DFT results

| crystal | space group | theory | volume per atom [Å3/atom] |
|---|---|---|---|
| Al2Se4Sr | Cccm | DFT-r2SCAN | 27.1 |